## La2PdNiCu (110) surface (space group P21/m, no. 11), 14.1 Å film
HSEsol results
calculated VBM–CBM gap: 0.00 eV

## Ni2CuAl2 (11-20) surface (space group P3m1, no. 156), 7.9 Å film
PBEsol results
surface energy γ: 1.77 J/m^2

## FeCo3B4 (space group Pm, no. 6), Ga_Co (site 1 of 3), 1 in 12
PBEsol results
electronic density of states near the Fermi level (within about 0.4 eV): 0.461 states/eV per atom
net magnetic moment of the simulation cell (spin only): 0.000 μ_B
max. atomic spin moment ms: 0.000 μ_B

## La4IrSe2S (space group P2/m, no. 10), Se_S (q = 0), 32-atom cell, from the pure elements
PET-MAD-S 1.6 (machine-learned potential) results
ΔEf: 0.38 eV

## Mo3Cu4Al4 (space group Cm)
r2SCAN results
electronic density of states near the Fermi level (within about 0.4 eV): 0.476 states/eV per atom

## Sr2MnSi2O7 (space group P-421m), neutral O vacancy (site 1 of 3), 48-atom cell
r2SCAN results
mean outward NN displacement Δr around the defect: -0.282 Å
maximum change in position of a host atom: 0.321 Å

## HfZr3C2N2 (space group Pmm2, no. 25), Ti_Zr (site 3 of 3), 1 in 12
OFR2 results
electronic density of states near the Fermi level (within about 0.4 eV): 0.244 states/eV per atom

## HfZrCS (space group R3m), neutral C vacancy, 28-atom cell
r2SCAN results
mean outward NN displacement Δr around the defect: 0.038 Å
maximum change in position of a host atom: 0.068 Å

## D019 MoIr3, La_Mo, 1 in 6
HSE06 results
electronic density of states near the Fermi level (within about 0.4 eV): 0.443 states/eV per atom

## MgScZr (space group P4/nmm, no. 129), Sc_Zr (q = 0), 24-atom cell
HSE06 results
electronic density of states near the Fermi level (within about 0.4 eV): 0.726 states/eV per atom

## Mo2N (100) surface (space group Pmmn, no. 59), 4.3 Å film
r2SCAN results
mean nearest-neighbour distance: 2.090 Å
separation of the film's two opposite outermost atomic planes: 3.146 Å
shortest interatomic distance: 2.030 Å

## Ga5Al3P5As3 (space group Pm, no. 6)
LDA results
calculated widest DOS gap near the Fermi level EF: 0.431 eV
calculated energy gap between occupied and unoccupied states: 0.431 eV